Q: What does r2SCAN give for Ruddlesden-Popper Sr$_{3}$Cr$_{2}$O$_{7}$?
A: The ρ$_{calc}$ is 5.47 g/cm3, the energy above the convex hull of competing phases is 10 meV per atom, the cohesive energy is 5.44 eV per atom and the N(E$_{F}$) is 0.41 per eV per atom.

Task: estimate the HSE06 with spin-orbit coupling result for Ba$_{3}$Al$_{2}$P$_{4}$ (space group Pnma).
Answer: HSE06 direct–fundamental gap difference including SOC 0.00 eV and spin–orbit lowering of the HSE06 gap E$_{g}$ 0.00 eV

Q: What does r2SCAN+rVV10 give for Ag$_{2}$MgSnSeS$_{3}$ (space group Cm)?
A: The modulus of rigidity is 13 GPa and the Young's modulus is 37 GPa.

Q: What does r2SCAN give for Au$_{6}$InAl$_{2}$ (1 1 1) (space group C2/c)?
A: The specific surface energy is 0.77 J m-2.

Task: estimate the r2SCAN+rVV10 result for ordered CdTe$_{0.25}$S$_{0.75}$ (11-20) (space group R3m).
Answer: electron affinity (semilocal DFT) 4.78 eV and semilocal IP 5.02 eV

Q: What does r2SCAN+rVV10 give for Cs2(SH)I (space group P21/m)?
A: The magnetization M is 0.00 Bohr magnetons per atom.

Task: estimate the HSE06 result for KAlTe2 (space group C2/c).
Answer: computed lowest direct bandgap 2.85 eV

Task: estimate the r2SCAN result for FeCoPt$_{2}$ (2 1 2) (space group P4/mmm).
Answer: workfunction 4.76 eV

Task: estimate the r2SCAN result for a V$_{O}^{×}$ center in Ba$_{2}$CaWO$_{6}$ (space group I4/m).
Answer: change in total cell magnetization due to one vacancy 0.00 Bohr magnetons

Q: What does r2SCAN+rVV10 give for FeTaTe$_{2}$ (space group P2$_{1}$/c) (remark: the magnetic order is undecided)?
A: The largest atomic magnetic moment is 2.37 Bohr magnetons, the J$_{s}$ is 0.25 T, the abs((N_↑ − N_↓)/(N_↑ + N_↓)) at E$_{F}$ is 41 % and the magnetic energy difference ΔE = E$_{other}$ − E$_{FM}$ (lowest-energy other order) is 1 meV per magnetic atom.

Q: What does r2SCAN give for AgNiPd$_{2}$O$_{6}$ (space group C2/m)?
A: The ρ$_{calc}$ is 6.01 g/cm3, the energy above the convex hull of competing phases is 42 meV per atom and the cohesive energy is 3.85 eV per atom.

Q: What does r2SCAN give for NbNiAl (space group Amm2)?
A: The spin polarization of the current (negative for minority spin) is 11 %, the smallest unscreened plasma frequency for any polarisation direction is 1.74 eV, the highest Drude plasma frequency along any direction is 2.64 eV, the electron mean free path–resistivity product λρ_0 is 19.2 10⁻¹⁶ Ω m², the best-axis resistivity scaling figure of merit ρ$_{0}$ × λ is 14.8 10⁻¹⁶ Ω m² and the product of bulk resistivity and mean free path along the least favourable axis is 32.3 10⁻¹⁶ Ω m².